compound; method; hole barrier from the first layer into the second [eV]; computed first layer's gap [eV]; computed second layer's gap [eV]
KTaO3/Sr0.5Pb0.5Hf0.75Ge0.25O3 heterojunction, pseudomorphic on KTaO3(001); a dielectric-dependent hybrid + spin-orbit coupling; -0.965; 3.775; 4.164